Relaxed structures from a DFT study of the W adatom on Si-terminated C11b WSi2(112)

They can include metastable forms and reference structures, such as a clean host or a free molecule. Learned potentials proposed many of the starting structures, and made any amorphous part.

A slab (Si120W49), relaxed in r2SCAN with the first 72 atoms held:
169
Lattice="9.029 -13.6248 0 9.029 13.6248 0 0 0 24" pbc="T T F"
Si 7.861 -11.354 6.5
Si 7.861 -6.812 6.5
Si 12.375 -6.812 6.5
Si 3.346 -2.271 6.5
Si 7.861 -2.271 6.5
Si 12.375 -2.271 6.5
Si 3.346 2.271 6.5
Si 7.861 2.271 6.5
Si 12.375 2.271 6.5
Si 7.861 6.812 6.5
Si 12.375 6.812 6.5
Si 7.861 11.354 6.5
Si 6.716 -9.083 7.166
Si 11.231 -9.083 7.166
Si 6.716 -4.542 7.166
Si 11.231 -4.542 7.166
Si 2.202 0 7.166
Si 6.716 0 7.166
Si 11.231 0 7.166
Si 15.745 0 7.166
Si 6.716 4.542 7.166
Si 11.231 4.542 7.166
Si 6.716 9.083 7.166
Si 11.231 9.083 7.166
W 10.117 -11.354 7.814
W 5.602 -6.812 7.814
W 10.117 -6.812 7.814
W 5.602 -2.271 7.814
W 10.117 -2.271 7.814
W 14.631 -2.271 7.814
W 5.602 2.271 7.814
W 10.117 2.271 7.814
W 14.631 2.271 7.814
W 5.602 6.812 7.814
W 10.117 6.812 7.814
W 10.117 11.354 7.814
Si 9.003 -9.083 8.463
Si 4.489 -4.542 8.463
Si 9.003 -4.542 8.463
Si 13.518 -4.542 8.463
Si 4.489 0 8.463
Si 9.003 0 8.463
Si 13.518 0 8.463
Si 18.032 0 8.463
Si 4.489 4.542 8.463
Si 9.003 4.542 8.463
Si 13.518 4.542 8.463
Si 9.003 9.083 8.463
Si 7.859 -11.354 9.129
Si 7.859 -6.812 9.129
Si 12.373 -6.812 9.129
Si 3.344 -2.271 9.129
Si 7.859 -2.271 9.129
Si 12.373 -2.271 9.129
Si 3.344 2.271 9.129
Si 7.858 2.271 9.129
Si 12.373 2.271 9.129
Si 7.858 6.812 9.129
Si 12.373 6.812 9.129
Si 7.859 11.354 9.129
W 6.745 -9.083 9.777
W 11.259 -9.083 9.777
W 6.745 -4.542 9.777
W 11.259 -4.542 9.777
W 2.23 0 9.777
W 6.745 0 9.777
W 11.259 0 9.777
W 15.774 0 9.777
W 6.745 4.542 9.777
W 11.259 4.542 9.777
W 6.745 9.083 9.777
W 11.259 9.083 9.777
Si 10.136 -11.355 10.423
Si 5.612 -6.808 10.427
Si 10.126 -6.806 10.431
Si 5.614 -2.266 10.434
Si 10.126 -2.269 10.428
Si 14.639 -2.273 10.424
Si 5.609 2.271 10.431
Si 10.119 2.268 10.427
Si 14.643 2.272 10.423
Si 5.613 6.809 10.431
Si 10.129 6.807 10.427
Si 10.128 11.345 10.426
Si 8.992 -9.075 11.096
Si 4.481 -4.542 11.099
Si 8.992 -4.533 11.095
Si 13.506 -4.54 11.099
Si 4.471 -0.001 11.097
Si 8.99 -0.001 11.1
Si 13.505 -0.003 11.098
Si 18.019 -0.013 11.095
Si 4.475 4.545 11.074
Si 8.993 4.54 11.098
Si 13.508 4.545 11.099
Si 8.993 9.076 11.095
W 7.866 -6.805 11.741
W 12.375 -6.8 11.747
W 3.356 -2.28 11.739
W 7.868 -2.271 11.739
W 12.383 -2.267 11.743
W 7.853 2.268 11.745
W 12.383 2.274 11.745
W 7.87 6.81 11.739
W 12.386 6.816 11.741
W 7.864 11.336 11.739
W 7.873 -11.358 11.798
W 3.35 2.276 11.817
Si 6.727 -9.058 12.345
Si 6.72 -4.526 12.348
Si 11.232 -4.544 12.346
Si 11.23 -0.009 12.347
Si 15.748 0.006 12.345
Si 11.235 4.531 12.344
Si 6.722 9.076 12.341
Si 11.24 9.067 12.343
Si 11.234 -9.081 12.356
Si 2.21 -0.031 12.36
Si 6.708 0.025 12.358
Si 6.727 4.52 12.352
Si 10.205 -11.395 13.127
Si 5.645 -6.826 13.223
Si 10.148 -6.786 13.202
Si 5.631 -2.288 13.215
Si 10.157 -2.254 13.221
Si 14.668 -2.281 13.202
Si 10.148 2.285 13.246
Si 14.634 2.253 13.159
Si 5.639 6.829 13.211
Si 10.163 6.824 13.216
Si 10.159 11.345 13.193
Si 5.653 2.267 13.332
W 8.972 -9.07 13.637
W 8.959 -4.542 13.646
W 17.976 -0.065 13.625
W 8.959 -0.01 13.643
W 4.472 4.567 13.605
W 8.965 4.55 13.645
W 4.448 -4.537 13.653
W 13.48 -4.535 13.656
W 4.421 0.011 13.662
W 13.475 0 13.655
W 13.478 4.545 13.651
W 8.957 9.069 13.651
Si 7.91 -6.868 14.339
Si 12.408 -6.76 14.339
Si 7.913 -2.32 14.331
Si 3.375 -2.22 14.342
Si 12.409 -2.226 14.339
Si 7.905 2.271 14.344
Si 12.416 2.316 14.341
Si 7.898 6.835 14.326
Si 12.425 6.86 14.338
Si 7.9 11.319 14.333
Si 7.941 -11.433 14.479
W 3.374 2.365 14.667
Si 6.636 -9.399 14.79
Si 11.278 -8.858 14.842
Si 6.639 -4.844 14.811
Si 11.15 -4.27 14.814
Si 6.633 -0.336 14.824
Si 15.666 -0.239 14.803
Si 11.145 0.267 14.815
Si 6.653 4.785 14.843
Si 11.149 4.843 14.806
Si 6.65 9.119 14.82
Si 11.152 9.381 14.804
Si 2.104 0.238 14.859
Si 10.087 -10.809 15.522

A slab (Si120W49), relaxed in r2SCAN with the first 72 atoms held:
169
Lattice="9.029 -13.6248 0 9.029 13.6248 0 0 0 24" pbc="T T F"
Si 7.861 -11.354 6.5
Si 7.861 -6.812 6.5
Si 12.375 -6.812 6.5
Si 3.346 -2.271 6.5
Si 7.861 -2.271 6.5
Si 12.375 -2.271 6.5
Si 3.346 2.271 6.5
Si 7.861 2.271 6.5
Si 12.375 2.271 6.5
Si 7.861 6.812 6.5
Si 12.375 6.812 6.5
Si 7.861 11.354 6.5
Si 6.716 -9.083 7.166
Si 11.231 -9.083 7.166
Si 6.716 -4.542 7.166
Si 11.231 -4.542 7.166
Si 2.202 0 7.166
Si 6.716 0 7.166
Si 11.231 0 7.166
Si 15.745 0 7.166
Si 6.716 4.542 7.166
Si 11.231 4.542 7.166
Si 6.716 9.083 7.166
Si 11.231 9.083 7.166
W 10.117 -11.354 7.814
W 5.602 -6.812 7.814
W 10.117 -6.812 7.814
W 5.602 -2.271 7.814
W 10.117 -2.271 7.814
W 14.631 -2.271 7.814
W 5.602 2.271 7.814
W 10.117 2.271 7.814
W 14.631 2.271 7.814
W 5.602 6.812 7.814
W 10.117 6.812 7.814
W 10.117 11.354 7.814
Si 9.003 -9.083 8.463
Si 4.489 -4.542 8.463
Si 9.003 -4.542 8.463
Si 13.518 -4.542 8.463
Si 4.489 0 8.463
Si 9.003 0 8.463
Si 13.518 0 8.463
Si 18.032 0 8.463
Si 4.489 4.542 8.463
Si 9.003 4.542 8.463
Si 13.518 4.542 8.463
Si 9.003 9.083 8.463
Si 7.859 -11.354 9.129
Si 7.859 -6.812 9.129
Si 12.373 -6.812 9.129
Si 3.344 -2.271 9.129
Si 7.859 -2.271 9.129
Si 12.373 -2.271 9.129
Si 3.344 2.271 9.129
Si 7.858 2.271 9.129
Si 12.373 2.271 9.129
Si 7.858 6.812 9.129
Si 12.373 6.812 9.129
Si 7.859 11.354 9.129
W 6.745 -9.083 9.777
W 11.259 -9.083 9.777
W 6.745 -4.542 9.777
W 11.259 -4.542 9.777
W 2.23 0 9.777
W 6.745 0 9.777
W 11.259 0 9.777
W 15.774 0 9.777
W 6.745 4.542 9.777
W 11.259 4.542 9.777
W 6.745 9.083 9.777
W 11.259 9.083 9.777
Si 10.13 -11.35 10.374
Si 5.615 -6.809 10.428
Si 10.132 -6.798 10.431
Si 5.618 -2.268 10.426
Si 10.12 -2.268 10.418
Si 14.639 -2.269 10.408
Si 5.606 2.277 10.411
Si 10.131 2.27 10.424
Si 14.616 2.281 10.401
Si 5.614 6.81 10.432
Si 10.132 6.815 10.426
Si 10.123 11.349 10.405
Si 18.023 -0.002 11.048
Si 8.991 -9.054 11.084
Si 4.482 -4.551 11.104
Si 13.511 -4.55 11.096
Si 8.991 -4.542 11.101
Si 4.482 0.004 11.098
Si 8.992 -0.006 11.098
Si 13.497 -0.002 11.091
Si 4.483 4.532 11.116
Si 8.999 4.54 11.091
Si 13.509 4.541 11.098
Si 8.992 9.071 11.095
W 7.853 -11.35 11.725
W 7.869 -6.807 11.747
W 7.863 -2.272 11.746
W 12.388 -2.277 11.736
W 7.872 2.269 11.74
W 12.386 2.266 11.744
W 7.873 6.806 11.743
W 12.39 6.807 11.744
W 12.39 -6.811 11.752
W 3.355 -2.271 11.758
W 3.356 2.284 11.79
W 7.876 11.346 11.813
Si 6.716 -9.072 12.348
Si 6.718 -4.528 12.348
Si 11.234 -4.534 12.345
Si 11.23 0.002 12.347
Si 15.722 0.038 12.318
Si 11.246 4.542 12.34
Si 6.735 4.553 12.342
Si 11.243 9.077 12.35
Si 11.253 -9.02 12.359
Si 2.223 -0.068 12.351
Si 6.73 -0.004 12.368
Si 6.73 9.09 12.367
Si 10.028 -11.265 12.897
Si 14.599 -2.333 13.106
Si 5.683 2.257 13.089
Si 10.149 11.303 13.083
Si 5.642 -6.826 13.212
Si 10.163 -6.838 13.248
Si 5.641 -2.303 13.222
Si 10.167 -2.29 13.218
Si 10.16 2.248 13.224
Si 14.667 2.244 13.233
Si 5.653 6.792 13.217
Si 10.175 6.785 13.208
W 8.943 -9.074 13.639
W 13.465 -0.017 13.642
W 17.969 -0.01 13.552
W 8.986 4.543 13.641
W 8.959 9.039 13.64
W 13.471 -4.55 13.655
W 4.43 -4.526 13.665
W 8.954 -4.537 13.653
W 4.456 -0.007 13.655
W 8.973 -0.003 13.651
W 13.482 4.538 13.652
W 4.489 4.558 13.701
Si 7.925 -11.439 14.345
Si 7.921 -6.861 14.348
Si 7.952 -2.328 14.347
Si 12.413 -2.335 14.334
Si 7.906 2.213 14.343
Si 12.437 2.207 14.342
Si 7.937 6.747 14.338
Si 12.436 6.745 14.344
Si 12.45 -6.881 14.378
Si 3.364 -2.231 14.397
W 2.077 1.043 14.578
Si 11.141 -9.909 14.663
Si 15.669 -0.586 14.682
Si 8.219 11.283 14.705
Si 6.646 -9.4 14.8
Si 6.615 -4.877 14.804
Si 11.135 -4.911 14.796
Si 6.624 -0.43 14.846
Si 11.152 -0.306 14.809
Si 11.168 4.231 14.799
Si 6.71 4.278 14.79
Si 6.616 8.701 14.807
Si 11.148 8.715 14.801
Si 4.095 2.352 14.892
Si 1.298 -1.305 15.438

A slab (Si120W49), relaxed in r2SCAN with the first 72 atoms held:
169
Lattice="9.029 -13.6248 0 9.029 13.6248 0 0 0 24" pbc="T T F"
Si 7.861 -11.354 6.5
Si 7.861 -6.812 6.5
Si 12.375 -6.812 6.5
Si 3.346 -2.271 6.5
Si 7.861 -2.271 6.5
Si 12.375 -2.271 6.5
Si 3.346 2.271 6.5
Si 7.861 2.271 6.5
Si 12.375 2.271 6.5
Si 7.861 6.812 6.5
Si 12.375 6.812 6.5
Si 7.861 11.354 6.5
Si 6.716 -9.083 7.166
Si 11.231 -9.083 7.166
Si 6.716 -4.542 7.166
Si 11.231 -4.542 7.166
Si 2.202 0 7.166
Si 6.716 0 7.166
Si 11.231 0 7.166
Si 15.745 0 7.166
Si 6.716 4.542 7.166
Si 11.231 4.542 7.166
Si 6.716 9.083 7.166
Si 11.231 9.083 7.166
W 10.117 -11.354 7.814
W 5.602 -6.812 7.814
W 10.117 -6.812 7.814
W 5.602 -2.271 7.814
W 10.117 -2.271 7.814
W 14.631 -2.271 7.814
W 5.602 2.271 7.814
W 10.117 2.271 7.814
W 14.631 2.271 7.814
W 5.602 6.812 7.814
W 10.117 6.812 7.814
W 10.117 11.354 7.814
Si 9.003 -9.083 8.463
Si 4.489 -4.542 8.463
Si 9.003 -4.542 8.463
Si 13.518 -4.542 8.463
Si 4.489 0 8.463
Si 9.003 0 8.463
Si 13.518 0 8.463
Si 18.032 0 8.463
Si 4.489 4.542 8.463
Si 9.003 4.542 8.463
Si 13.518 4.542 8.463
Si 9.003 9.083 8.463
Si 7.859 -11.354 9.129
Si 7.859 -6.812 9.129
Si 12.373 -6.812 9.129
Si 3.344 -2.271 9.129
Si 7.859 -2.271 9.129
Si 12.373 -2.271 9.129
Si 3.344 2.271 9.129
Si 7.858 2.271 9.129
Si 12.373 2.271 9.129
Si 7.858 6.812 9.129
Si 12.373 6.812 9.129
Si 7.859 11.354 9.129
W 6.745 -9.083 9.777
W 11.259 -9.083 9.777
W 6.745 -4.542 9.777
W 11.259 -4.542 9.777
W 2.23 0 9.777
W 6.745 0 9.777
W 11.259 0 9.777
W 15.774 0 9.777
W 6.745 4.542 9.777
W 11.259 4.542 9.777
W 6.745 9.083 9.777
W 11.259 9.083 9.777
Si 10.135 -11.363 10.406
Si 5.613 -6.814 10.426
Si 10.127 -6.814 10.422
Si 5.612 -2.263 10.435
Si 10.123 -2.27 10.429
Si 14.638 -2.268 10.425
Si 5.608 2.278 10.447
Si 10.121 2.27 10.433
Si 14.628 2.27 10.416
Si 5.618 6.817 10.425
Si 10.132 6.81 10.426
Si 10.132 11.348 10.424
Si 9.002 -9.093 11.111
Si 4.484 -4.544 11.099
Si 8.991 -4.538 11.101
Si 13.507 -4.528 11.096
Si 4.463 0.02 11.121
Si 8.984 0.002 11.101
Si 13.498 0.002 11.095
Si 18.018 -0.022 11.086
Si 8.996 4.543 11.095
Si 13.514 4.54 11.104
Si 4.481 4.551 11.07
Si 9 9.082 11.094
W 7.863 -11.367 11.738
W 7.879 -6.827 11.748
W 12.374 -2.261 11.743
W 7.857 2.274 11.742
W 12.376 2.275 11.745
W 7.877 6.82 11.732
W 12.39 6.814 11.743
W 7.866 11.34 11.73
W 12.372 -6.801 11.761
W 3.358 -2.273 11.752
W 7.867 -2.273 11.751
W 3.338 2.272 11.753
Si 6.692 0.046 12.343
Si 11.225 -0.005 12.344
Si 15.726 0.004 12.335
Si 6.737 4.549 12.337
Si 11.241 4.535 12.345
Si 6.727 9.103 12.338
Si 11.244 9.066 12.346
Si 6.744 -9.087 12.363
Si 11.258 -9.059 12.376
Si 6.727 -4.538 12.353
Si 11.238 -4.544 12.351
Si 2.21 -0.047 12.393
Si 10.025 -11.474 13.059
Si 5.65 -6.832 13.219
Si 10.147 -6.805 13.161
Si 5.625 -2.284 13.206
Si 14.671 -2.277 13.22
Si 10.151 -2.245 13.213
Si 10.148 2.291 13.224
Si 14.671 2.259 13.232
Si 10.166 6.827 13.221
Si 5.688 6.858 13.189
Si 10.152 11.346 13.202
Si 5.558 2.283 13.387
W 13.473 -4.514 13.65
W 17.945 -0.069 13.632
W 13.462 0.006 13.646
W 8.972 4.545 13.647
W 4.51 4.659 13.614
W 8.966 9.077 13.646
W 9.023 -9.11 13.682
W 8.966 -4.561 13.658
W 4.46 -4.546 13.651
W 4.408 0.016 13.718
W 8.945 0.001 13.653
W 13.488 4.543 13.65
Si 7.907 -6.88 14.333
Si 7.913 -2.335 14.343
Si 12.408 -2.207 14.34
Si 7.87 2.252 14.328
Si 12.416 2.324 14.341
Si 7.907 6.791 14.331
Si 12.424 6.856 14.343
Si 7.882 11.289 14.325
Si 7.867 -11.421 14.353
Si 12.524 -6.732 14.366
Si 3.392 -2.228 14.363
W 2.889 2.842 14.413
Si 6.67 -9.291 14.836
Si 6.642 -4.816 14.825
Si 11.15 -4.213 14.812
Si 6.627 -0.348 14.768
Si 15.651 -0.264 14.792
Si 11.141 0.298 14.807
Si 6.675 4.394 14.814
Si 11.165 4.816 14.811
Si 6.65 8.856 14.81
Si 11.155 9.385 14.806
Si 1.978 0.33 14.907
Si 11.127 -8.505 15.072
Si 3.694 1.272 16.091

A slab (Si120W49), relaxed in r2SCAN with the first 72 atoms held:
169
Lattice="9.029 -13.6248 0 9.029 13.6248 0 0 0 24" pbc="T T F"
Si 7.861 -11.354 6.5
Si 7.861 -6.812 6.5
Si 12.375 -6.812 6.5
Si 3.346 -2.271 6.5
Si 7.861 -2.271 6.5
Si 12.375 -2.271 6.5
Si 3.346 2.271 6.5
Si 7.861 2.271 6.5
Si 12.375 2.271 6.5
Si 7.861 6.812 6.5
Si 12.375 6.812 6.5
Si 7.861 11.354 6.5
Si 6.716 -9.083 7.166
Si 11.231 -9.083 7.166
Si 6.716 -4.542 7.166
Si 11.231 -4.542 7.166
Si 2.202 0 7.166
Si 6.716 0 7.166
Si 11.231 0 7.166
Si 15.745 0 7.166
Si 6.716 4.542 7.166
Si 11.231 4.542 7.166
Si 6.716 9.083 7.166
Si 11.231 9.083 7.166
W 10.117 -11.354 7.814
W 5.602 -6.812 7.814
W 10.117 -6.812 7.814
W 5.602 -2.271 7.814
W 10.117 -2.271 7.814
W 14.631 -2.271 7.814
W 5.602 2.271 7.814
W 10.117 2.271 7.814
W 14.631 2.271 7.814
W 5.602 6.812 7.814
W 10.117 6.812 7.814
W 10.117 11.354 7.814
Si 9.003 -9.083 8.463
Si 4.489 -4.542 8.463
Si 9.003 -4.542 8.463
Si 13.518 -4.542 8.463
Si 4.489 0 8.463
Si 9.003 0 8.463
Si 13.518 0 8.463
Si 18.032 0 8.463
Si 4.489 4.542 8.463
Si 9.003 4.542 8.463
Si 13.518 4.542 8.463
Si 9.003 9.083 8.463
Si 7.859 -11.354 9.129
Si 7.859 -6.812 9.129
Si 12.373 -6.812 9.129
Si 3.344 -2.271 9.129
Si 7.859 -2.271 9.129
Si 12.373 -2.271 9.129
Si 3.344 2.271 9.129
Si 7.858 2.271 9.129
Si 12.373 2.271 9.129
Si 7.858 6.812 9.129
Si 12.373 6.812 9.129
Si 7.859 11.354 9.129
W 6.745 -9.083 9.777
W 11.259 -9.083 9.777
W 6.745 -4.542 9.777
W 11.259 -4.542 9.777
W 2.23 0 9.777
W 6.745 0 9.777
W 11.259 0 9.777
W 15.774 0 9.777
W 6.745 4.542 9.777
W 11.259 4.542 9.777
W 6.745 9.083 9.777
W 11.259 9.083 9.777
Si 10.139 -11.352 10.447
Si 5.61 -6.814 10.427
Si 10.126 -6.809 10.43
Si 5.615 -2.267 10.435
Si 10.127 -2.269 10.437
Si 14.639 -2.271 10.426
Si 5.605 2.268 10.418
Si 10.125 2.267 10.44
Si 14.643 2.27 10.433
Si 5.613 6.81 10.432
Si 10.125 6.804 10.432
Si 10.126 11.354 10.429
Si 8.999 -9.094 11.107
Si 4.478 -4.541 11.099
Si 8.992 -4.539 11.1
Si 13.51 -4.543 11.095
Si 4.471 -0.01 11.088
Si 8.99 -0.003 11.093
Si 13.509 0.001 11.097
Si 18.029 0.014 11.109
Si 4.468 4.549 11.083
Si 8.99 4.538 11.108
Si 13.504 4.541 11.1
Si 8.993 9.081 11.098
W 7.851 -11.351 11.728
W 7.864 -6.81 11.745
W 12.383 -6.804 11.734
W 3.351 -2.281 11.739
W 12.388 -2.274 11.732
W 12.381 2.272 11.738
W 7.869 6.814 11.748
W 12.381 6.813 11.745
W 7.867 11.352 11.742
W 7.858 -2.283 11.755
W 3.359 2.279 11.775
W 7.848 2.271 11.765
Si 6.719 -9.077 12.335
Si 6.72 -4.537 12.343
Si 11.235 -4.522 12.341
Si 11.24 -0.014 12.341
Si 15.755 -0.006 12.336
Si 11.229 4.523 12.347
Si 6.722 9.078 12.345
Si 11.236 9.068 12.345
Si 11.24 -9.079 12.381
Si 2.218 0.001 12.386
Si 6.726 0.01 12.365
Si 6.719 4.523 12.353
Si 5.602 2.272 13.106
Si 5.635 -6.827 13.211
Si 10.161 -6.811 13.198
Si 5.628 -2.294 13.201
Si 14.66 -2.257 13.226
Si 14.666 2.27 13.199
Si 10.159 6.818 13.223
Si 5.628 6.856 13.203
Si 10.153 11.367 13.193
Si 10.198 -2.275 13.275
Si 10.162 2.27 13.254
Si 10.334 -11.354 13.398
W 8.956 -9.065 13.647
W 13.481 -4.541 13.646
W 4.461 0.003 13.631
W 8.988 -0.014 13.618
W 13.487 0 13.649
W 17.993 -0.007 13.648
W 4.439 4.555 13.645
W 8.96 -4.551 13.652
W 4.446 -4.537 13.656
W 8.949 4.522 13.663
W 13.475 4.543 13.655
W 8.96 9.082 13.654
Si 7.933 -11.344 14.305
Si 7.904 -6.853 14.34
Si 12.399 -6.858 14.339
Si 7.973 -2.344 14.336
Si 12.397 -2.273 14.339
Si 3.387 -2.192 14.342
Si 12.405 2.298 14.333
Si 7.932 6.88 14.341
Si 12.41 6.855 14.341
Si 7.906 11.402 14.335
Si 7.907 2.207 14.383
Si 6.657 -9.195 14.792
Si 6.634 -4.824 14.799
Si 11.162 -4.807 14.796
Si 6.726 -0.439 14.844
Si 11.164 0.158 14.804
Si 15.695 0.158 14.791
W 3.591 2.325 14.785
Si 11.141 4.803 14.807
Si 6.626 4.957 14.79
Si 6.637 9.358 14.807
Si 11.146 9.419 14.798
Si 11.084 -9.411 14.926
Si 2.116 0.378 14.904
Si 5.796 1.556 15.632

A slab (Si120W49), relaxed in r2SCAN with the first 72 atoms held:
169
Lattice="9.029 -13.6248 0 9.029 13.6248 0 0 0 24" pbc="T T F"
Si 7.861 -11.354 6.5
Si 7.861 -6.812 6.5
Si 12.375 -6.812 6.5
Si 3.346 -2.271 6.5
Si 7.861 -2.271 6.5
Si 12.375 -2.271 6.5
Si 3.346 2.271 6.5
Si 7.861 2.271 6.5
Si 12.375 2.271 6.5
Si 7.861 6.812 6.5
Si 12.375 6.812 6.5
Si 7.861 11.354 6.5
Si 6.716 -9.083 7.166
Si 11.231 -9.083 7.166
Si 6.716 -4.542 7.166
Si 11.231 -4.542 7.166
Si 2.202 0 7.166
Si 6.716 0 7.166
Si 11.231 0 7.166
Si 15.745 0 7.166
Si 6.716 4.542 7.166
Si 11.231 4.542 7.166
Si 6.716 9.083 7.166
Si 11.231 9.083 7.166
W 10.117 -11.354 7.814
W 5.602 -6.812 7.814
W 10.117 -6.812 7.814
W 5.602 -2.271 7.814
W 10.117 -2.271 7.814
W 14.631 -2.271 7.814
W 5.602 2.271 7.814
W 10.117 2.271 7.814
W 14.631 2.271 7.814
W 5.602 6.812 7.814
W 10.117 6.812 7.814
W 10.117 11.354 7.814
Si 9.003 -9.083 8.463
Si 4.489 -4.542 8.463
Si 9.003 -4.542 8.463
Si 13.518 -4.542 8.463
Si 4.489 0 8.463
Si 9.003 0 8.463
Si 13.518 0 8.463
Si 18.032 0 8.463
Si 4.489 4.542 8.463
Si 9.003 4.542 8.463
Si 13.518 4.542 8.463
Si 9.003 9.083 8.463
Si 7.859 -11.354 9.129
Si 7.859 -6.812 9.129
Si 12.373 -6.812 9.129
Si 3.344 -2.271 9.129
Si 7.859 -2.271 9.129
Si 12.373 -2.271 9.129
Si 3.344 2.271 9.129
Si 7.858 2.271 9.129
Si 12.373 2.271 9.129
Si 7.858 6.812 9.129
Si 12.373 6.812 9.129
Si 7.859 11.354 9.129
W 6.745 -9.083 9.777
W 11.259 -9.083 9.777
W 6.745 -4.542 9.777
W 11.259 -4.542 9.777
W 2.23 0 9.777
W 6.745 0 9.777
W 11.259 0 9.777
W 15.774 0 9.777
W 6.745 4.542 9.777
W 11.259 4.542 9.777
W 6.745 9.083 9.777
W 11.259 9.083 9.777
Si 10.128 -11.348 10.356
Si 5.607 -6.807 10.421
Si 10.126 -6.808 10.413
Si 5.614 -2.267 10.431
Si 10.131 -2.269 10.425
Si 14.642 -2.273 10.424
Si 5.606 2.266 10.417
Si 10.126 2.27 10.42
Si 14.613 2.271 10.396
Si 5.613 6.809 10.423
Si 10.129 6.809 10.427
Si 10.132 11.339 10.428
Si 8.99 -9.064 11.085
Si 4.483 -4.545 11.095
Si 8.995 -4.53 11.093
Si 13.509 -4.534 11.098
Si 4.486 0.004 11.113
Si 8.998 -0.002 11.096
Si 13.508 0 11.098
Si 18.017 -0.029 11.079
Si 4.475 4.537 11.108
Si 8.993 4.546 11.094
Si 13.502 4.549 11.092
Si 8.993 9.082 11.099
W 7.847 -11.347 11.737
W 7.87 -6.8 11.746
W 3.356 -2.278 11.743
W 7.875 -2.276 11.744
W 12.39 -2.263 11.745
W 7.869 2.271 11.732
W 12.385 2.276 11.746
W 7.863 6.814 11.743
W 12.382 6.821 11.739
W 7.869 11.347 11.744
W 12.371 -6.818 11.763
W 3.349 2.259 11.816
Si 6.701 -9.043 12.338
Si 11.24 -0.002 12.349
Si 11.227 4.536 12.345
Si 6.726 9.078 12.343
Si 11.239 9.074 12.348
Si 11.242 -9.045 12.405
Si 6.72 -4.529 12.353
Si 11.242 -4.543 12.351
Si 2.231 -0.082 12.355
Si 6.734 0.007 12.352
Si 15.749 0.002 12.352
Si 6.722 4.54 12.365
Si 10.032 -11.499 12.821
Si 10.132 -6.761 13.14
Si 5.714 2.276 13.123
Si 5.633 -6.814 13.233
Si 5.659 -2.297 13.22
Si 14.676 -2.259 13.2
Si 10.167 -2.245 13.207
Si 10.149 2.288 13.248
Si 14.654 2.275 13.171
Si 5.678 6.825 13.199
Si 10.16 6.829 13.216
Si 10.167 11.361 13.241
W 8.928 -9.024 13.631
W 4.448 -4.534 13.645
W 8.965 -4.531 13.642
W 8.981 -0.008 13.645
W 17.982 -0.026 13.64
W 8.972 4.547 13.64
W 13.464 4.552 13.642
W 13.479 -4.537 13.655
W 4.489 -0.037 13.68
W 13.491 0.012 13.659
W 4.46 4.57 13.661
W 8.953 9.08 13.656
Si 7.878 -6.811 14.344
Si 7.933 -2.322 14.344
Si 12.428 -2.205 14.343
Si 7.893 2.28 14.338
Si 12.421 2.328 14.341
Si 7.926 6.845 14.344
Si 12.415 6.87 14.34
Si 7.901 11.368 14.338
Si 8.003 -11.325 14.378
Si 12.548 -6.752 14.368
Si 3.416 -2.224 14.361
W 11.005 -10.323 14.626
Si 2.138 0.697 14.699
Si 6.608 -9.361 14.807
Si 6.629 -4.774 14.831
Si 11.149 -4.191 14.811
Si 6.689 -0.316 14.807
Si 15.699 -0.042 14.829
Si 11.165 0.29 14.815
Si 4.072 2.151 14.807
Si 11.147 4.848 14.809
Si 6.643 9.279 14.819
Si 11.15 9.413 14.81
Si 6.65 4.843 14.852
Si 10.825 -7.996 15.318
